Calculated properties

Calculations on an O atom (bonded to 3 In and 1 Ga; 3.51 Å from the defect) at an O vacancy holding one H (charge +1; as H on metal; the missing O was bonded to 2 In and 1 Ga; nearest metals In at 2.0 Å, In at 2.1 Å, Ga at 2.8 Å, In at 3.1 Å and Ga at 3.2 Å) in amorphous In-Ga-O with In:Ga = 2:1 with DFT (r2SCAN) (remark: not checked against measurements; a learned potential made the glass; includes a lasting rearrangement of the glass; without the cell's charged background, about 0.2 eV higher per unit of positive charge; with the core hole its sign may differ) yield an O 1s XPS binding energy shift (initial-state approximation) referenced to the mean of all O sites in the defect-free film of 0.11 eV and an O 1s binding energy shift in the initial-state approximation, relative to the same atom without the defect of -0.22 eV.
Calculations on a Zn atom (neighbours O at 1.89, 1.95, 2.01 and 2.02 Å; nearest metal In at 2.93 Å) in low-density amorphous InGaZnO4 (5.53 g/cm³) (quenched structure 8, no defects) with DFT (r2SCAN) (remark: not checked against measurements; a learned potential made the glass) yield a Zn 1s XPS binding energy shift (initial-state approximation) referenced to the mean of all Zn sites in the defect-free film of -0.33 eV.
With hybrid DFT (HSE06), we obtain for a Ga dangling bond (backed by three N) with Ge in place of the Ga near the interface of Al2SiO5 on GaN(0001) (interface 1 (Al2SiO5 on Ga-polar GaN(0001)), 0.8 Å into the GaN) (remark: one site in one model) a net spin polarization N↑ − N↓ in charge state 0 of 0.00 μ_B, a minimum bond length at the Ge atom (Ge–N bond), charge state 0 of 2.022 angstrom and an intrinsic atomic orbital (IAO) partial charge of Ge in charge state 0 of 0.67 e.
Calculations on Pca2_1 HfO2:Mo with 6.25% Mo and 3.12% charge-compensating vacancies, both on the cation sublattice (stress-free, Hf29Mo2O64 SQS supercell, one configuration) with r2SCAN+rVV10 (remark: not checked against measurements) yield a bulk modulus K (VRH) of 191 GPa and a Hill-averaged shear modulus of 107 GPa.
Calculations on the gas-phase protolysis Rh(acac)3 + HCl → Rh(acac)2Cl + Hacac (Hacac: acetylacetone (enol), acac: acetylacetonate) with ωB97X-D3(BJ) yield a Δ‡S at 298 K and 1 bar (singlet PES, referenced to separated reactants) of -138.4 J/(mol K) and a zero-point energy of the singlet transition state relative to the separated reactants of 8.9 kJ mol⁻¹.
With r2SCAN ΔSCF, we obtain for an O atom (neighbours Zn at 2.02 Å (which has 4 O), Zn at 2.04 Å (5 O), In at 2.09 Å (5 O), In at 2.25 Å (6 O); 3.93 Å from the defect) at interstitial H (charge -1; as H on metal; nearest metals In at 1.8 Å, Ga at 2.3 Å, Ga at 2.7 Å, Zn at 2.8 Å and Zn at 3.0 Å) in amorphous 4:2:3 indium-gallium-zinc oxide (remark: not checked against measurements; a learned potential made the glass; usually not the lowest form at this charge; without the cell's charged background, about 0.2 eV higher per unit of positive charge) an O 1s core-level shift (CLS) from the mean O binding energy in the pristine film of -0.33 eV.
With HSE06-D3(BJ)//r2SCAN+rVV10, we obtain for the reaction [CHO2]* + Ru(EtCp)2 → EtCp* + [CHO2]Ru(EtCp) (Ru(EtCp)2 = bis(ethylcyclopentadienyl)ruthenium) at a full inhibitor layer of HCOOH (bound by HCOOH + NH2* → CHO2* + NH3; 4.3 per nm²), less one molecule per cell, on amorphous Si3N4 with 4.3 NH2 and 4.3 NH per nm² (1.16 nm² cell) (remark: not checked against measurements; a higher saddle may lie on the way; crowded by its periodic images; from a constrained structure, not a true saddle; its edge-sharing tetrahedra may be unusually reactive; one patch of a glass that a learned potential made; the slab has a lower form) an activation energy from the adsorbed state of 4.45 eV.
Calculations on Al(N(CH3)3) adsorbed on Al-terminated Al3Ti(110) with RPBE//rev-vdW-DF2 (remark: the same calculation in rev-vdW-DF2 missed its lab check) yield a reaction energy to form it from solid aluminum and gaseous CH4, NH3 and H2 of 2.94 eV.
With harmonic transition-state theory on RPBE//rev-vdW-DF2, we obtain for the loss of one H atom from adsorbed AlHBr to the W(110) surface, leaving AlBr* and H* a log10 kf(200 °C) in s⁻¹ of 6.2, a log10 kf(300 °C) in s⁻¹ of 7.4, a log10 kf(400 °C) in s⁻¹ of 8.3 and a log10 of the site-normalized backward rate constant in s⁻¹ at unit coverages, 300 °C of 6.0.
With ωB97M-V//ωB97X-D3(BJ), we obtain for the reactant complex of the gas-phase abstraction Rh(acac)(cod) + OH → Rh(cyclo[CH2CH2CHCHCH2CHCHCH])(acac) + H2O (doublet; acac: acetylacetonate, cod: 1,5-cyclooctadiene) (remark: not checked against measurements) an enthalpy at 298 K with respect to the infinitely separated reactants of -137.1 kJ mol⁻¹.
Calculations on a surface Ir atom (bonded to 9 Ir, and to N of the adsorbate; 1.2 Å below the adsorbate-free surface's top heavy atom) beside reacted pyridine (split into C5H4N (on Ir and O) and H (on Ir)) on Ir(111) with a quarter monolayer of O adsorbed at fcc hollows in a (2×2) pattern (areal coverage of 0.98 per square nanometer) with r2SCAN on r2SCAN+rVV10 geometries (remark: other products may be lower) yield a ground-state Bader charge of Ir of 0.17 e and a final-state partial charge on Ir from Bader analysis, including the charge of the core hole of 0.00 e.
With r2SCAN+rVV10, we obtain for tetragonal (P42/nmc) Hf0.5Zr0.5O2 with Si on 6.25% of the cation sites (clamped to the polar phase's (001) plane at +2% biaxial strain, in its own lowest orientation, one quasi-random Hf15Zr15Si2O64 cell) (remark: not checked against measurements; the tetragonal cell is distorted, and is tetragonal only on average) a calculated bandgap energy (counting any defect levels) of 4.5 eV.